Experimentally, In2S3 (I41/amd) has a formation enthalpy of -356 kJ/mol. At the vdW-DF3-opt2 level, tetragonal In2S3 (remark: doubtful: it includes the strain energy of another functional's geometry) shows a heat of formation of -0.67 eV per atom.

At the PET-MAD-S 1.6 (machine-learned potential) level, a neutral vacant germanium site (site 1 of 3) in ZrCr6Ge6 [P6/mmm, #191] (39-atom cell, from the pure elements) shows a defect formation energy of 2.29 eV.

In experiments on CdTe (F-43m), the band gap is 1.5 eV (zinc blende). At the TASK level, zinc-blende CdTe [F-43m] shows a calculated max. energy gap near EF of 1.906 eV and a calculated HOMO-LUMO gap of 1.906 eV.

At the PBEsol level, Mo substituting for Al (next to 3 C) in Al6C3N2 [R-3m] (1 in 18) (remark: doubtful: the moment doesn't fit the electron count, so bands are partly filled on this k-mesh) shows a total spin moment ms of the cell of 1.88 Bohr magnetons and a maximum spin magnetic moment on a single atom of 1.008 Bohr magnetons.

According to HSE12, a neutral vacant oxygen site (site 2 of 2) in LuGe2TaO8 [I-4, #82] (24-atom cell) has a calculated max. energy gap near EF of 3.793 eV and a calculated HOMO-LUMO gap of 3.793 eV.

According to HSE12, an iron-on-manganese substitution in MnS [I-4m2, #119] (1 in 16) has a calculated HOMO-LUMO gap of 3.883 eV, a total spin moment ms of the cell of 1 Bohr magnetons and a maximum spin magnetic moment on a single atom of 4.488 Bohr magnetons.

At the LDA level, a neutral titanium-on-germanium antisite in Ti6Ge2Si [P31m, #157] (54-atom cell) shows a DOS within ~0.4 eV of EF of 0.806 states/eV per atom.

According to PBEsol, an aluminum-on-iron substitution in VFeIrRh [I-4m2, #119] (1 in 8) (remark: doubtful) has a DOS within ~0.4 eV of EF of 0.862 states/eV per atom, a spin polarisation near the Fermi level of -1.28 %, a total spin moment ms of the cell of 2.587 Bohr magnetons and a maximum spin magnetic moment on a single atom of 2.399 Bohr magnetons.